{"formula": "Mn2FePtPd2", "sg": "P4mm", "xc": "LDA+SOC", "remark": "not the ground state", "near-Fermi-level density of states (DOS, window half-width ≈ 0.2 eV) [states/eV per atom]": 0.780, "largest single-site spin moment (m_max) [Bohr magnetons]": 3.604, "largest magnitude of the atomic orbital moment μL [Bohr magnetons]": 0.062}